Computed values

When cleavage of a bond to H in SiH2N(C(CH3)(NCH3))(CH3)* forming SiHN(C(CH3)(NCH3))(CH3)* and H* on ruthenium (0001) is calculated with rev-vdW-DF2 (remark: this method missed its lab check), the activation energy (Ea) relative to the adsorbed reactant state is 0.03 eV.
We ran rev-vdW-DF2 on the elementary step NH2* + * → NH* + H* on Mo(321) (remark: this method missed its lab check) and found that its activation energy (Ea) relative to the adsorbed reactant state is 1.03 eV.
We ran r2SCAN+rVV10//rev-vdW-DF2 on the reaction RhCl(PF3)* → RhCl* + PF3* on Rh(111) precovered with 6.0 O per nm² (1.01 nm² cell) (remark: the same calculation in rev-vdW-DF2 missed its lab check on clean surfaces' barriers; the barrier may be too high, as the path starts above the reactants' lowest state; the layer rearranges into a higher form than its reference, and a lower one may exist; the barrier may be too low, as DFT didn't follow the whole path; the slab's lower magnetic state isn't used) and found that its activation energy (Ea) relative to the adsorbed reactant state is 0.79 eV, its Ea of the reverse step, with the products adsorbed apart as the reference is 1.34 eV and its transition-state destabilization relative to the clean surface, both energies referenced to the gas (positive = less stable) is 1.32 eV.
When the carbon-depositing step CCCC* → CCC* + C* on the (111) face of iridium is calculated with r2SCAN+rVV10//rev-vdW-DF2 (remark: the same calculation in rev-vdW-DF2 missed its lab check), the activation energy (Ea) relative to the adsorbed reactant state is 1.05 eV.